Computed values

| Crystal | Space group | Case | Theory | Remark | Result | measured |
|---|---|---|---|---|---|---|
| HfZrTiN3 | P-3m1 | P-3m1 order with 33% unlike pairs | PBEsol | - | density 9.178 g/cm³; mean distance to the nearest neighbour 2.194 Å; lattice constant a 3.137 Å; lattice constant c 15.27 Å | - |
| Cd8Se3Te5 | Pm | Pm order with 50% unlike pairs | r2SCAN | - | density 5.621 g/cm³; mean distance to the nearest neighbour 2.728 Å; lattice constant a 7.832 Å; lattice constant b 4.532 Å; lattice constant c 15.00 Å; β of the conventional cell 100.2 ° | - |
| cubic Sr₂NiMoS₆ | Fm3̄m | - | PBEsol | - | density 4.364 g/cm³; mean distance to the nearest neighbour 2.480 Å; lattice constant a 9.263 Å; mean distance from the S site to its 2 nearest neighbours 2.316 Å | - |
| monoclinic YIn₂GaN₄ | Cm | - | PBE | - | density 5.939 g/cm³; mean distance to the nearest neighbour 2.088 Å; lattice constant a 12.90 Å; lattice constant b 3.568 Å; lattice constant c 6.125 Å; β of the conventional cell 118.2 ° | - |
| orthorhombic Pd₄GeSi₃ | Pmc2₁ | - | PBEsol | - | density 8.136 g/cm³; mean distance to the nearest neighbour 2.447 Å; lattice constant a 3.447 Å; lattice constant b 12.26 Å; lattice constant c 5.626 Å; mean distance from the Pd site to its 10 nearest neighbours 2.671 Å | - |
| RbFeH4 | P4/mmm | - | PBEsol | not the ground state | density 3.661 g/cm³; mean distance to the nearest neighbour 1.811 Å; lattice constant a 3.419 Å; lattice constant c 5.638 Å; mean distance from the H site to its first shell of neighbours 1.665 Å | - |
| tetragonal HgFI | P4̄m2 | - | PBE+D3(BJ) | - | density 7.176 g/cm³; mean distance to the nearest neighbour 2.542 Å; lattice constant a 4.249 Å; lattice constant c 8.881 Å; mean distance from the F site to its 2 nearest neighbours 2.275 Å | - |
| NiAs | F-43m | - | PBE | - | density 5.972 g/cm³; mean distance to the nearest neighbour 2.294 Å; lattice constant a 5.297 Å; shortest distance from Ni to another atom 2.294 Å | NiAs (niccolite, P63/mmc): density = 7.784 g/cm³ (specific gravity) |
| orthorhombic PdTe₂ | Pbca | - | rev-vdW-DF2 | - | density 8.173 g/cm³; mean distance to the nearest neighbour 2.738 Å; lattice constant a 6.626 Å; lattice constant b 6.686 Å; lattice constant c 6.634 Å; shortest distance from Pd to another atom 2.738 Å | PdTe2 (Cd(OH)2 (C6) type, P-3m1): density = 8.3 g/cm³ (single crystal, X-ray density) |
| NiPtAu2 | P-6m2 | - | LDA | - | density 18.25 g/cm³; mean distance to the nearest neighbour 2.657 Å; lattice constant a 2.748 Å; lattice constant c 9.012 Å; mean distance from the Ni site to its 12 nearest neighbours 2.687 Å | - |
| orthorhombic Li₁₂Sc₄SO₁₁ | Amm2 | - | PBEsol | - | density 2.401 g/cm³; mean distance to the nearest neighbour 1.947 Å; lattice constant a 3.521 Å; lattice constant b 13.53 Å; lattice constant c 13.68 Å; mean distance from the Sc site to its 4 nearest neighbours 2.072 Å | - |
| monoclinic WCrO₆ | P2₁/m | - | rev-vdW-DF2 | - | density 5.644 g/cm³; mean distance to the nearest neighbour 1.728 Å; lattice constant a 3.896 Å; lattice constant b 3.621 Å; lattice constant c 13.84 Å; β of the conventional cell 90.06 ° | - |
| tetragonal VCoNiSi₆ | I4mm | - | PBE | - | density 4.526 g/cm³; mean distance to the nearest neighbour 2.342 Å; lattice constant a 3.623 Å; lattice constant c 18.84 Å; mean distance from the V site to its 8 nearest neighbours 2.553 Å | - |
| tetragonal GaBP₂ | P4̄m2 | - | PBEsol | - | density 3.825 g/cm³; mean distance to the nearest neighbour 2.103 Å; lattice constant a 3.472 Å; lattice constant c 5.132 Å; mean distance from the B site to its 4 nearest neighbours 2.041 Å | - |
| monoclinic Sb₂In₂Se₃Te₃ | Pm | - | PBE+D3(BJ) | - | density 6.149 g/cm³; mean distance to the nearest neighbour 2.795 Å; lattice constant a 10.80 Å; lattice constant b 4.090 Å; lattice constant c 13.36 Å; β of the conventional cell 90.83 ° | - |
| Ba3Pb2O7 | I4/mmm | - | PBEsol | - | density 7.755 g/cm³; mean distance to the nearest neighbour 2.289 Å; lattice constant a 4.304 Å; lattice constant c 21.70 Å; mean distance from the Pb site to its 6 nearest neighbours 2.151 Å | - |